Computed values

- monoclinic HfO₂, O vacancy neighboring H at an interstitial site, on the O site with 3 Hf neighbours at a mean 2.08 Å, net spin 1 μB at charge +2 and 0 μB at charge +1, in a metastable form at charge +1: r²SCAN (remark: one charge is never the lowest (negative U); the pair isn't bound at some charges; the host also self-traps holes; such barriers missed their lab check, and real ones can be far lower) E_b,p (classical, CC diagram, q = +1 before capture) 1.28 eV, hole capture barrier from Marcus theory (initial charge state +1) 1.37 eV